- Ge-doped m-Hf0.5Zr0.5O2 (P21/c), 6.25 cat% Ge, epitaxial constraint: polar phase (001), biaxial strain -2%, orientation of lowest energy for this phase, 1 SQS, Hf15Zr15Ge2O64: LDA (remark: not checked against measurements) direction-averaged clamped-strain static permittivity 17.9, static relative permittivity perpendicular to the film plane, strain held fixed, long axis along the normal and twofold axis lying in the plane 15.2, average high-frequency dielectric constant ε∞ 5.16, minimum principal static dielectric constant (clamped, constant strain) 15.0, intermediate principal component of the static permittivity tensor (clamped) 18.9, highest principal static relative permittivity at constant strain 19.9
- SrTiO3 with the perovskite structure, (110) film at +1% biaxial strain, space group Cc, pseudocubic axes a ≤ b, single domain at 0 K and fixed strain: LDA (remark: the same calculation in r2SCAN+rVV10 missed its lab check; the cell is polar, so this may be a frozen ferroelectric's response; omits the quantum motion that keeps real SrTiO3 non-polar) average static dielectric constant 510, static k value in the film thickness direction 417, static dielectric tensor component εaa 600, static permittivity εb 600, static permittivity parallel to the c axis 331
- Ruddlesden-Popper Sr3Ti2O7 with 1 Sr replaced by Ba per 2 formula units, stress-free, space group Cmmm, the ideal Ruddlesden-Popper cell's axes a ≤ b, single domain at 0 K and fixed strain: PBEsol (remark: the same calculation in r2SCAN+rVV10 missed its lab check) average static dielectric constant 180, static dielectric tensor component εaa 255, static permittivity εb 255, static permittivity parallel to the c axis 30.2
- Gd/Nb co-doped tetragonal HfO2 (P42/nmc) with 6.25% Gd and 6.25% Nb on the cation sites, 0 GPa, Hf28Gd2Nb2O64 quasirandom supercell, single configuration: PBEsol (remark: the same calculation in r2SCAN+rVV10 missed its lab check; the tetragonal cell is distorted, and is tetragonal only on average; linear only in small fields) direction-averaged clamped-strain static permittivity 40.5, minimum principal static dielectric constant (clamped, constant strain) 21.8, intermediate principal component of the static permittivity tensor (clamped) 48.4, highest principal static relative permittivity at constant strain 51.3
- polar orthorhombic (Pca21) HfO2 with Nd on 12.5% of the cation sites and compensating vacancies on 3.12% of the O sites, stress-free, one quasi-random Hf28Nd4O62 cell: LDA (remark: the polar phase is strongly distorted) direction-averaged clamped-strain static permittivity 24.2, εaa(0) at fixed strain, a being the long axis 21.1, κ along b (static, fixed strain) 25.7, static dielectric tensor component ε33 at fixed strain, with 3 along the polar axis c 25.7
- Ca-doped m-Hf0.5Zr0.5O2 (P21/c), 3.12 cat% Ca, with 1.56% compensating O vacancies, epitaxial constraint: polar phase (001), biaxial strain +2%, orientation of lowest energy for this phase, 1 SQS, Zr16Hf15CaO63: LDA (remark: not checked against measurements) direction-averaged clamped-strain static permittivity 18.1, static permittivity normal to the film at fixed strain, with its long axis in the film's plane and its twofold axis in the film's plane 20.5, average high-frequency dielectric constant ε∞ 5.05, minimum principal static dielectric constant (clamped, constant strain) 15.3, intermediate principal component of the static permittivity tensor (clamped) 18.5, highest principal static relative permittivity at constant strain 20.5
- HfO2 in the tetragonal P42/nmc structure with Al replacing 6.25% of the cations, charge-balanced by vacancies on 1.56% of the O sites, epitaxial constraint: polar phase (001), biaxial strain -2%, orientation of lowest energy for this phase, 1 SQS, Hf30Al2O63: r2SCAN (remark: the same calculation in r2SCAN+rVV10 missed its lab check; the tetragonal cell is distorted, and is tetragonal only on average) direction-averaged clamped-strain static permittivity 26.3, total (electronic + ionic) out-of-plane dielectric constant at fixed strain, with the fourfold axis normal to the film 20.1, minimum principal static dielectric constant (clamped, constant strain) 19.7, intermediate principal component of the static permittivity tensor (clamped) 27.9, highest principal static relative permittivity at constant strain 31.2
- TiO2:Al,Li (rutile, 1 Al_Ti + 1 Li_i in 16 f.u.), most stable arrangement identified, unstressed, Cm (No. 8), ideal rutile frame with a ≤ b, mechanically clamped monodomain at 0 K: LDA (remark: the same calculation in r2SCAN+rVV10 missed its lab check; the rutile cell can't hold a distortion that may lower it; undoped rutile TiO2 comes out much too soft) average static dielectric constant 99.5, static dielectric tensor component εaa 77.5, static permittivity εb 84.0, static permittivity parallel to the c axis 137
- tetragonal (P42/nmc) ZrO2 with uncompensated vacancies on 1.56% of the O sites, clamped to the polar phase's (111) plane at +2% biaxial strain, in its own lowest orientation, Zr32O63 cell: LDA (remark: the same calculation in r2SCAN+rVV10 missed its lab check; functionals disagree widely) direction-averaged clamped-strain static permittivity 50.7, clamped out-of-plane static dielectric constant, with the fourfold axis tilted about 55° from the normal 30.9, minimum principal static dielectric constant (clamped, constant strain) 19.2, intermediate principal component of the static permittivity tensor (clamped) 41.4, highest principal static relative permittivity at constant strain 91.5
- P42/nmc ZrO2 containing 12.5 cation% La, 6.25 cation% Ce and compensating vacancies on 3.12% of O sites, 0 GPa, Zr26La4Ce2O62 quasirandom supercell, single configuration: PBEsol (remark: the same calculation in r2SCAN+rVV10 missed its lab check; the tetragonal cell is distorted, and is tetragonal only on average) direction-averaged clamped-strain static permittivity 38.3, minimum principal static dielectric constant (clamped, constant strain) 29.2, intermediate principal component of the static permittivity tensor (clamped) 32.9, highest principal static relative permittivity at constant strain 52.7
- Ba-doped m-HfO2 (P21/c), 3.12 cat% Ba, with 1.56% compensating O vacancies, epitaxial constraint: polar phase (001), biaxial strain -2%, orientation of lowest energy for this phase, 1 SQS, Hf31BaO63: r²SCAN+rVV10 (remark: not checked against measurements) direction-averaged clamped-strain static permittivity 16.8, static relative permittivity perpendicular to the film plane, strain held fixed, long axis along the normal and twofold axis lying in the plane 14.9, average high-frequency dielectric constant ε∞ 4.61, minimum principal static dielectric constant (clamped, constant strain) 14.3, intermediate principal component of the static permittivity tensor (clamped) 17.8, highest principal static relative permittivity at constant strain 18.3
- polar Pca2₁ phase of Hf0.5Zr0.5O2 with 6.25 cat.% Y and 6.25 cat.% Ta, (001) thin film under -2% biaxial strain, one quasirandom Hf14Zr14Y2Ta2O64 supercell: r2SCAN (remark: not checked against measurements) direction-averaged clamped-strain static permittivity 22.4, out-of-plane static relative permittivity of the film, strain-clamped 24.0, average high-frequency dielectric constant ε∞ 4.89, εaa(0) at fixed strain, a being the long axis 19.6, κ along b (static, fixed strain) 23.7, static dielectric tensor component ε33 at fixed strain, with 3 along the polar axis c 24.0
- yttrium-doped HfO2 in the polar Pca2_1 phase, Y on 18.8% of cation sites with compensating V_O on 4.69% of O sites, 0 GPa, Hf26Y6O61 quasirandom supercell, single configuration: r²SCAN+rVV10 (remark: the polar phase is strongly distorted) direction-averaged clamped-strain static permittivity 24.3, εaa(0) at fixed strain, a being the long axis 20.6, κ along b (static, fixed strain) 23.3, static dielectric tensor component ε33 at fixed strain, with 3 along the polar axis c 29.1
- Al-substituted rutile TiO2 (16-f.u. supercell, 2 Al_Ti, 1 oxygen vacancy), (001)-oriented film constrained to the RuO2 lattice, most stable arrangement tested, Cm phase, ideal rutile frame with a ≤ b, single-domain state at fixed strain and 0 K: PBEsol (remark: the same calculation in r2SCAN+rVV10 missed its lab check; the rutile cell can't hold a distortion that may lower it; a very soft mode makes the permittivity uncertain normal to the film; functionals disagree over twofold along one direction; functionals disagree on whether it's polar; the cell is polar, so this may be a frozen ferroelectric's response; undoped rutile TiO2 comes out much too soft) average static dielectric constant 960, static k value in the film thickness direction 2730, static dielectric tensor component εaa 82.6, static permittivity εb 82.6, static permittivity parallel to the c axis 2730
- 8-formula-unit anatase TiO2 cell containing 2 substitutional La_Ti and 2 interstitial Li_i, minimum-energy configuration among those examined, no residual stress, sp. gr. P-1, anatase parent-cell axes (a ≤ b), monodomain at constant strain and 0 K: PBEsol (remark: the same calculation in r2SCAN+rVV10 missed its lab check; the anatase cell is partly reconstructed) average static dielectric constant 40.6, static dielectric tensor component εaa 53.3, static permittivity εb 39.7, static permittivity parallel to the c axis 28.6
- Sn-doped m-Hf0.5Zr0.5O2 (P21/c), 18.8 cat% Sn, 0 GPa, Hf13Zr13Sn6O64 quasirandom supercell, single configuration: LDA direction-averaged clamped-strain static permittivity 18.3, minimum principal static dielectric constant (clamped, constant strain) 15.1, intermediate principal component of the static permittivity tensor (clamped) 18.7, highest principal static relative permittivity at constant strain 21.2